Simulation summary

| formula | space group | system | method | remark | result |
|---|---|---|---|---|---|
| MoC | P-6m2 | V migration by the vacancy mechanism, on Mo's site, paired with a vacancy of Mo | PBEsol on r2SCAN geometries | not checked against measurements | vacancy–solute binding energy, positive for attraction 0.10 eV |
| 3C-SiC:B (F-43m, 1.56% of Si sites, [B] = 7.6×10²⁰ cm⁻³) | - | periodic charge-neutral doping, pristine r2SCAN lattice constants, SOC not included | HSE06 on r2SCAN geometries | not checked against measurements | band velocity renormalization v/v_undoped at the Fermi surface (corrected for Brillouin-zone folding) 0.98; fraction of spectral weight remaining in the unfolded band at the Fermi surface (FS) 92 %; B character of the band at the Fermi surface 1.4 %; wavefunction weight of the undoped band on the replaced atom at k_F 0.4 % |
| wurtzite AlN | P63mc | vacancy of Al next to a vacancy of N, net spin 1 μB at charge +3 and 0 μB at charge +2, in a metastable form at charge +2 | HISS | the spin is unsure; may be a broken-symmetry spin state; such values missed their lab check | vertical emission energy for radiative electron capture at charge state +3 4.84 eV; E_abs for electron photoemission to the conduction band from q = +2 (vertical) 6.50 eV; vertical optical emission energy, defect to valence band, charge +2 before capture 0.11 eV; E_opt (vertical), hole photoionization to the valence band from charge +3 1.78 eV |
| NH2 on H-terminated Ge(111), all top-layer Ge dangling bonds capped by H | - | 0.80 intact molecules per nm² | HSE06-D3//r2SCAN+rVV10 | not checked against measurements; at best metastable, as a reacted form is lower in r2SCAN+rVV10; a bond of the surface opens | binding energy to the surface (negative if bound) -0.77 eV |
| Rh thermal ALD process RhH(PF3)4/NH3/H2 on Rh(111) | - | doses: 10 Pa for 2 s then 100 Pa for 10 s then 100 Pa for 10 s, with 5 s purges | a mean-field microkinetic model on optB88-vdW//rev-vdW-DF2 (worse than guessing on published processes) | this model missed its lab check; no growth of Rh, with solid Rh2P favoured; that may be false, as this functional puts deposition too far uphill; the precursor alone deposits more if its residues can form a compound | net Rh loading per cycle at T = 300 °C 0.12 atoms/nm²; net Rh loading per cycle at T = 400 °C 0.11 atoms/nm² |
| B penetration into Mo(111) | - | 1.9 B nm⁻², initial state: lowest-energy site ≤ 2.15 Å deep, final state: lowest-energy site 2.15–4.3 Å deep | RPBE + harmonic transition-state theory on rescaled rev-vdW-DF2 geometries and vibrations | not checked against measurements; a host atom moved far off its site | log₁₀ rate constant (s⁻¹) at 200 °C -9.3; log₁₀ rate constant (s⁻¹) at 300 °C -5.5; log₁₀ rate constant (s⁻¹) at 400 °C -2.8 |
| zirconium(III) nitride | Fm-3m | compression ∥ [110], all other σ_ij = 0 | r²SCAN | past the first instability in r2SCAN | interatomic distance of the most elongated Zr-N neighbor pair at 30% strain in compression 2.353 Å |
| layered hexagonal AlN co-doped with 8.33 cat% Mg and 8.33 cat% Hf, held flat | - | Al40Mg4Hf4N48 SQS supercell, one configuration, coherent with wurtzite (0001) at -3% biaxial strain | r2SCAN+rVV10 | - | effective coordination number (ECN) of N 3.2; mean bond length of nitrogen atoms 1.790 Å |
| gaseous ZnCl(NH2) | - | name: amidochlorozinc | binary-encounter-Bethe (BEB) theory on Hartree-Fock orbitals with an ωB97M-V threshold | this method missed its lab check | peak electron-impact TICS 8.42 Å² |
| the reaction SiH2Cl2* → SiH2Cl* + Cl* on Co/Si-terminated CoSi(100) precovered with 1.3 iPr-amd per nm² | - | 1.56 nm² cell, iPr-amd: N,N'-diisopropylacetamidinate | optB88-vdW//rev-vdW-DF2 | the same calculation in rev-vdW-DF2 missed its lab check on clean surfaces' barriers; it may split as it lands; the barrier may be too high, as the path starts above the reactants' lowest state | activation energy from the adsorbed reactant 0.64 eV |
| MFM capacitor of tetragonal (P4mm) PbZr0.5Ti0.5O3 (001) with its Ni-terminated NiAl(001) top and bottom electrodes shorted | - | 16 cation planes thick, ending in (Zr,Ti)O2 below and PbO above, ordered alloy, CsCl-type NiAl strained to fit the film, abrupt single-domain model, at the bottom electrode | r2SCAN+rVV10 | this method missed its lab check; carriers spilled into the film in r2SCAN+rVV10, so barriers and fields reflect a pinned band edge, not the interface; includes any change in the interface's bonding | change in the interfacial barrier E_C − E_F on ferroelectric switching (P away from minus toward the electrode) 1.51 eV; effective electrode screening length (λ_eff) 0.093 Å |
| gaseous Cr(CO)4(PMe3) | - | name: tetracarbonyl(trimethylphosphine)chromium | ωB97M-V without VV10//ωB97X-D3(BJ) | not checked against measurements | static isotropic electronic polarizability α_iso 23.9 Å³ |